Simulation summary

An O atom (bonded to 1 In and 3 Zn; 2.70 Å from the defect) at an O vacancy holding one H (charge -1; as H on metal; the missing O was bonded to 2 Ga and 1 Zn; nearest metals Ga at 1.9 Å, Zn at 2.1 Å, Ga at 2.7 Å, Ga at 3.1 Å and Zn at 3.4 Å) in am-InGaZnO<sub>4</sub> was studied in HSE06 on r2SCAN geometries (remark: such values missed their lab check; a learned potential made the glass; it may ionize in a larger cell; metals trap two of the electrons, and in HSE06 such forms are almost never as stable as charge +1), where its electric quadrupole coupling constant C_Q of the O-17 nucleus equals -2.62 MHz.
Sc-doped polar orthorhombic Hf<sub>0.5</sub>Zr<sub>0.5</sub>O<sub>2</sub> (Pca2₁) with Sc on 12.5% of cation sites and charge-compensating vacancies on 3.12% of O sites ((111) film, 0% epitaxial strain, one Hf<sub>14</sub>Zr<sub>14</sub>Sc<sub>4</sub>O<sub>62</sub> SQS supercell) was studied in r2SCAN+rVV10, where its average Born effective charge of Sc equals 3.93 e, its average Born effective charge of Hf equals 5.19 e, its average Born effective charge of Zr equals 5.29 e and its average Born effective charge of O equals -2.62 e.
Within r²SCAN, a free-standing 3.11 nm thick (111) film of NiSi2 [Fm-3m] (30 atomic layers, both faces Si-terminated and cut 0.78 Å above the next Ni layer) is found to have a geometry-optimised interlayer separation (layers 1 and 2 from the top) of 0.708 Å, a geometry-optimised interlayer separation (layers 2 and 3 from the top) of 0.696 Å and a geometry-optimised interlayer separation (layers 3 and 4 from the top) of 1.588 Å.
A C atom (in C7H6O; bonded to H, O and C, and to O of the surface) of reacted benzaldehyde (inserted into a surface Si-O bond) on am-SiO<sub>2</sub> with a surface OH concentration of 4.1 per nm² (θ = 0.69 nm⁻²) was studied in HSE06 ΔSCF on r2SCAN+rVV10 geometries (remark: its lab check passed, but had no case like this; one small patch, and a learned potential made the glass; the surface is metastable, as it has a lower form; other products may be lower), where its C 1s BE (vs. E<sub>vac</sub> of the adsorbate-free surface, one-point calibration to experiment) equals 294.20 eV.
A complex of a vacancy on the O sublattice and Si replacing Zr (V<sub>O</sub>–Si<sub>Zr</sub>) in monoclinic ZrO<sub>2</sub> (defect charge +2, O sites with CN = 4 (host O–Zr 2.15–2.27 Å) and CN = 3 (host O–Zr 2.05–2.16 Å)) was studied in r²SCAN, where its q<sub>Bader</sub>(O) for one atom 0.4 Å from the defect center equals -1.53 e, its q<sub>Bader</sub>(O) for one atom 2.3 Å from the defect center equals -1.50 e, its q<sub>Bader</sub>(Zr) for one atom 2.3 Å from the defect center equals 2.65 e, its q<sub>Bader</sub>(O) for one atom 2.5 Å from the defect center equals -1.50 e, its q<sub>Bader</sub>(O) for one atom 2.6 Å from the defect center equals -1.29 e and its q<sub>Bader</sub>(O) for one atom 2.7 Å from the defect center equals -1.51 e.
gaseous SbCl2(SMe) (name: dichloro(methanethiolato)antimony) was studied in CCSD(T)//ωB97X-D3(BJ) (remark: not checked against measurements), where its first vertical ionization energy equals 9.53 eV, its adiabatic ionisation energy equals 9.06 eV, its vertical electron affinity equals 0.33 eV, its AEA equals 1.66 eV and its vertical detachment energy (VDE) of the anion equals 2.98 eV.
The reaction [C4H10O3P]* + Ru(tmm)(CO)3 → [C4H10O3P]Ru(tmm)(CO)2* + CO (Ru(tmm)(CO)3 = tricarbonyl(trimethylenemethane)ruthenium) at a full inhibitor layer of butylphosphonic acid (bound by BuPO3H2 + OH* → PC4H10O3* + H2O; 1.4 per nm²), less one molecule per cell, on W native oxide, modeled as a-WO<sub>3</sub> with 4.1 OH/nm² (10 Pa gas pressure, 1.46 nm² cell) was studied in transition-state theory on rev-vdW-DF2//r2SCAN+rVV10 (remark: not checked against measurements; an unconfirmed saddle; one patch of a glass that a learned potential made; with estimated vibrations), where its log10 of net reaction events per site per second at 150 °C, disregarding competing reactions equals -19.6, its log10 of net reaction events per site per second at 250 °C, disregarding competing reactions equals -16.0 and its log10 of net reaction events per site per second at 350 °C, disregarding competing reactions equals -13.5.
Within r2SCAN+rVV10, the reaction Ge-O + HF → Ge-F + H-O of one molecule with one Ge-O bond in GeO<sub>2</sub> in non-crystalline form (for one representative 1.75 Å Ge–O bond, attacked Ge coordinated by 4 O, leaving O by 2 Ge, Ge–O–Ge angle 132°) (remark: barely checked against measurements; a learned potential made the glass; other bonds change too; probably about 0.2 eV too low, to judge by coupled cluster on molecules; the attacked bond doesn't fully break) is found to have a reaction barrier measured from the free molecule and the empty glass of 0.35 eV and an E<sub>a</sub> (from the molecule's lowest state next to the bond) of 0.74 eV.
Within PBEsol + Landauer transport, the Σ77 (645)[11-2] symmetric tilt grain boundary in fcc Al (remark: the same calculation in r2SCAN missed its lab check) is found to have a RA of 0.299 fΩ m², a mean reflection coefficient for electrons of 30.5 % and a Landauer conductance divided by cross-sectional area of 1.022 ×10¹⁵ S/m².
the isolated neutral V–Ba diatomic system (most stable electronic state found within the spin-unrestricted approach) was studied in scalar-relativistic r2SCAN, where its ⟨S**2⟩ at r = 2.2 Å equals 9.01 and its ⟨S**2⟩ at r = 2.4 Å equals 9.15.
gaseous Lu(OH)⁺ (doublet, cation of: hydroxolutetium) was studied in ωB97X-D3(BJ), where its zero-point vibrational energy equals 0.349 eV.
the gas-phase reaction Te(OMe)2 → Te(OMe) + OMe was studied in ωB97M(2)//PBE0-D3(BJ) (remark: not checked against measurements), where its DH_298 (bond dissociation enthalpy) equals 239.1 kJ mol⁻¹.